Computed values

HSE run on CoAg₂Ba₂O₂Se₂ (I4/mmm), (100) facet, 4.0 Å film finished: net magnetic moment = 0.3 μB/atom
GGA-PBEsol run on MnFe2Si (Fm-3m), Be substituting for Fe, 25% Be (remark: doubtful: the average over energy may be far from the value at the Fermi level itself, and can even change the other way) finished: spin polarisation near the Fermi level = 70.81 %
SevenNet-0 (machine-learned potential) run on PtNb₄ (C2/m), (100) facet, 6.6 Å film finished: surface energy = 3.2 J/m2
AM05 run on Bi₄Pb₇Se₁₃ (P-1), neutral Se vacancy defect (Vac_Se) (site 7 of 7), 48-atom cell, from the pure elements (remark: doubtful: it includes the strain energy of another functional's geometry) finished: formation energy = 1.9 eV
vdW-DF2 run on PbLaO₂Cl (P2₁/m) finished: calculated widest gap near the Fermi level = 3.184 eV, calculated gap between filled and empty levels = 3.184 eV
PBEsol+SOC run on UCs₂Br₆ (Fm-3m), (111) facet, 19.1 Å film finished: electron affinity = 4.0 eV
r²SCAN run on IrK₂Br₆ (Fm-3m), (111) facet, 5.9 Å film finished: work function = 6.2 eV
GGA-PBEsol run on Co₃Mn₃Si₂ (R3m), (11-20) facet, 5.9 Å film (remark: doubtful: the cells may be in different spin or electronic states, so their differences needn't come from the stated change) finished: density of states within about 0.2 eV of the Fermi level = 0.762 states/eV per atom, spin polarisation near the Fermi level = 25.65 %, largest spin moment on one atom = 3.176 μB